Calculated properties

Formula & Symmetry & Theory & Average imaginary part of the interband relative permittivity (800–2500 nm) \\
\hline
hexagonal Y$_3$Rh$_9$Zn$_3$Si$_2$ & #189 & r2SCAN meta-GGA & 42 \\
tetragonal ordered Ta$_2$Ga$_{0.5}$Al$_{0.5}$ & #124 & r2SCAN meta-GGA & 28 \\
tetragonal NiRh$_2$Zn & #123 & r2SCAN meta-GGA & 64 \\
monoclinic La$_3$SbPO & #11 & r2SCAN+rVV10 & 5.5 \\
Hf2Al3Si2 & C2/m & r2SCAN meta-GGA & 43 \\
tetragonal Ir$_3$ZnIn$_2$ & #123 & r2SCAN meta-GGA & 23 \\
tetragonal Sr$_2$Cu$_4$GeSb$_3$ & #115 & r2SCAN meta-GGA & 23 \\
orthorhombic VFeNiRh & #47 & r2SCAN meta-GGA & 36 \\
tetragonal SrZnGaGe$_2$ & #119 & r2SCAN meta-GGA & 24 \\
orthorhombic Sc$_3$CSb & #65 & r2SCAN meta-GGA & 18 \\
Ba2Au3InSb4 & P-4m2 & r2SCAN+rVV10 & 17 \\
InNbS2 & P63/mmc & r2SCAN meta-GGA & 19 \\